Calculated properties

At the DFT (LDA) level, a 2D slab of Janus SnSSe (number of layers: 3) shows a computed minimum vertical band gap of 0.922 eV. According to DFT-r2SCAN, ordered PtGe0.5Si0.5 in Pmma has a formation enthalpy of -0.48 eV per atom.